- Si(111) surface with each topmost Si atom bonded to one H atom, etch step (*Si)GeHF2 + HF(g) → *SiH + GeHF3(g) (HF breaking the last Ge-Si back bond), in-plane cell area of 1.15 nm²: RPBE//r2SCAN+rVV10 (remark: r2SCAN+rVV10 missed its lab check on barriers) E<sub>a</sub> (from the adsorbed state) 2.01 eV, TS energy relative to isolated reactants 1.85 eV, ΔE‡_rev (adsorbed products → TS) 1.97 eV